Compound & Space group & Functional & Remark & Top optical phonon [cm-1] \\
\hline
HfCu$_4$Al & F$\bar{4}$3m & GGA-PBEsol & without LO-TO splitting & 354 \\
TaNbMo2 & F-43m & GGA-PBEsol & without LO-TO splitting & 247 \\